A surface Si atom (bonded to H and 2 Si, and to F of the adsorbate; 1.6 Å below the adsorbate-free surface's top heavy atom) beside reacted XeF2 (split into Xe (with no bond to the surface) and 2 × F (on Si)) on (NH2 + H)/Si(100)-(2×1) (one pair per dimer, all NH2 on one side of the row) (coverage = 0.85/nm2) was studied in PBEsol ΔSCF on r2SCAN+rVV10 geometries (remark: its lab check passed, but had no case like this; other products may be lower), where its Si 2p3/2 core-level binding energy (CLBE, from the surface's pre-adsorption vacuum level, aligned to one measured peak) equals 104.64 eV and its Si 2p3/2 CLS relative to the substrate component equals 1.26 eV.

Within DFT (r2SCAN), an In atom (bonded to 5 O at 2.04 to 2.17 Å) in amorphous In-Ga-Zn-O (In:Ga:Zn = 5:1:6) (defect-free, melt-quenched sample 6) (remark: such values missed their lab check, which had only other elements; a learned potential made the glass) is found to have a ¹¹⁵In C_Q of 43 MHz and an asymmetry ηQ of the quadrupole coupling tensor of 0.67.

oxygen-doped 3C-SiC (F-43m) with [O_Si] = 7.6×10²⁰ cm⁻³ (1.56% of that sublattice) (ordered neutral dopants, lattice constants fixed at pristine r2SCAN values, dopant site symmetry mm2, SOC neglected) was studied in DFT (r2SCAN) (remark: not checked against measurements), where its calculated lowest maj.-spin in-gap IB mean energy, E − E_VBM equals 0.05 eV, its calculated bottom of the lowest-lying majority-spin impurity band within the bandgap, relative to the VBM equals -0.05 eV, its calculated top of the lowest majority-spin impurity band in the gap above the valence band edge equals 0.14 eV, its filling fraction of the lowest in-gap impurity band in the majority spin channel equals 100 %, its O weight of the lowest majority-spin impurity band in the band gap equals 14 % and its O-neighbor share of the lowest majority-spin in-gap impurity band equals 34 %.

Within r2SCAN on r2SCAN+rVV10 geometries, a Cl atom (in Cl2Si; bonded to Si; one of 2 alike) of reacted SiCl2 (turned into CH3Cl2Si (with CH3 from the slab, on Si)) on α-cristobalite SiO2(101) surface with 2.4 OSi(CH3)3 and 2.4 OH groups per nm² (coverage = 0.61/nm2) (remark: one of several forms of this termination; other products may be lower) is found to have a ground-state QTAIM charge of Cl of -0.75 e, a Bader charge of Cl with the core hole (hole charge included) of -0.01 e and a Bader electron gain ΔN of the adsorbate in response to core ionization (overestimates the transferred charge) of 0.43.

Within DD-PBE0 on HSE06 geometries, Hf incorporated on the Al sublattice neighboring an Al vacancy (Hf_Al–V_Al) in θ-Al2O3 (charge 0, spin 1, on the Al site with 4 O at a mean 1.77 Å and the Al site with 4 O at a mean 1.77 Å, about Cs symmetry, nucleus: Al with 4 O at 1.74 to 1.79 Å, 1.79 Å from the atom with the most spin, mean of 2 alike) (remark: the ground state is unsure) is found to have a quadrupole coupling constant CQ(²⁷Al) of -7.15 MHz and an atomic spin population (Voronoi partitioning) of -0.002 electrons.

C on Si's site with added F near the interface of nitrided SiO2 on the polar faces of 4H-SiC (3.2 Å into the 4H-SiC from interface 1, the Si face, (0001), of 4H-SiC against nitrided SiO2) was studied in TASK (remark: one site in one model; shallow levels aren't counted; the passivant doesn't stay bonded at the defect), where its thermodynamically stable charge state with EF at the 4H-SiC valence band maximum equals 1 e and its q(EF = EC), 4H-SiC equals -1 e.

Within DD-PBE0 on HSE06 geometries, B on Mg's site next to N on O's site in MgO (Fm-3m) (charge -1, spin 1/2, about Cs symmetry, nucleus: B with 1 N at 1.42 Å, 1 O at 1.50 Å and 1 Mg at 2.38 Å, part of the defect and with the most spin) (remark: this charge is never the stable one) is found to have a ¹¹B Fermi contact term A_iso of 784 MHz, an axial part b of the boron-11 hyperfine tensor (where A∥ = a + 2b) of 34.4 MHz, a nuclear quadrupole coupling constant of ¹¹B of 3.60 MHz and an atomic spin population (Voronoi partitioning) of 0.677 electrons.

Within a mean-field microkinetic model on optB88-vdW//rev-vdW-DF2 (worse than guessing on published processes), thermal atomic layer deposition of TiSi2 from TiBr4 followed by SiH3CH3 on the Si/Ti-terminated (131) surface of C54-TiSi2 (indexed with a < b < c) (doses: 10 Pa for 2 s then 100 Pa for 10 s, with 5 s purges) (remark: this model missed its lab check; saturation is unsure, as dense layers rebuild the surface; no growth of TiSi2, with solid C favoured; that may be false, as this functional puts deposition too far uphill) is found to have a net Si atom uptake per ALD cycle at 100 °C of 0.00 atoms/nm², a net Ti atom uptake per ALD cycle at 100 °C of 0.00 atoms/nm², a net Si atom uptake per ALD cycle at 200 °C of 0.00 atoms/nm², a net Ti atom uptake per ALD cycle at 200 °C of 0.00 atoms/nm², a net Si atom uptake per ALD cycle at 400 °C of 0.00 atoms/nm² and a net Ti atom uptake per ALD cycle at 400 °C of 0.00 atoms/nm².